DFT results

rhombohedral SmGaTe2 in R-3m, rhombohedral
functional: the study of doping limits (r2SCAN+rVV10, against HSE06's band edges)
p-type doping limit above the valence-band top: -0.32 eV
n-type doping limit below the conduction-band bottom: 0.69 eV
lower doping limit: -0.32 eV

tetragonal Sr7Bi3O2 in I4/mmm, tetragonal
functional: r2SCAN
theoretical band gap: 0.0 eV

orthorhombic BaCdSiSe4 in Ama2, orthorhombic
functional: evGW0 from r2SCAN
least direct gap by evGW0: 3.96 eV

orthorhombic TiGeO4 in Cmmm, orthorhombic
functional: r2SCAN (on a learned potential's structures, which DFT didn't relax again where its forces were small, with any size correction from that potential's own relaxations)
remark: here with no correction for the supercell's size
migration barrier for O by vacancies along the easiest path: 1.32 eV

Sc2Ti3Si4 in P21/c, (110) surface
functional: r2SCAN+rVV10
surface energy: 2.2 J/m²

cubic Mo3Al2C in P4_132, cubic, (110) facet
functional: LDA
work function: 4.5 eV

trigonal RuIr2 in P-3m1, trigonal
functional: r2SCAN
volume: 14 Å³ per atom

Ir2GaB2 in I4/mmm
functional: r2SCAN
density: 13.83 g/cm³
cohesive energy: 6.21 eV/atom
states at Fermi level: 0.344 per eV per atom